DFT-PBEsol gives TiO₂ in the rutile structure ((100) film at -3% biaxial strain, space group Pnnm) (remark: not checked against measurements) a strain energy relative to the stress-free cell of 54.9 meV per formula unit and a mean in-plane stress (positive if tensile) of -9.6 GPa.